First-principles data

[PBEsol] Cd2Zn2S3Se (space group R3m), (11-20) surface, 6.0 Å film: ionization potential (IP) = 5.83 eV